Simulation summary

At the r2SCAN level, AgY2Si3 [Imm2, orthorhombic] shows a nearest neighbours (Si–Si) of 2.30 Å, a nearest neighbours (Ag–Si) of 2.40 Å and a nearest neighbours (Y–Si) of 3.07 Å. At the r2SCAN level, Pt6RhMn [Fm-3m, cubic] shows an elastic constant (C11) of 341 GPa, an elastic constant (C12) of 205 GPa and an elastic constant (C44) of 106 GPa.